First-principles data

Calculations on brittle cleavage on a (0001) plane containing an interstitial helium layer in cobalt metal (space group P63/mmc) (1 He per 4 primitive in-plane unit cells (planar density 4.78 × 10¹⁴ cm⁻²), electrically neutral cell, fracture plane between layers initially 1.98 Å apart) with r²SCAN+rVV10 on rescaled PBEsol geometries (remark: not checked against measurements) yield a change in the relaxed work of separation per He atom (its segregation energy from the crystal to the new surface, negative if it embrittles) of -4.77 eV, a relative change in the relaxed work of separation (from the pure crystal's) of -71.3 % and a relaxed work of separation (both faces together) of 1.456 J/m².